Crystal, Space group, System, Method, Calculated electronic band gap [eV]
SrMgLiSi2, P4_2/mmc, on the lattice of SrMgZnSi2, HSE06, 0.00
Ti5Sb, Cmmm, -, HSE06, 0.00
InGa7Te3Se5, P3m1, -3% biaxial strain in the (0001) plane, HSE06+D3, 0.70
Ga2F3, C2/m, -, r²SCAN, 2.37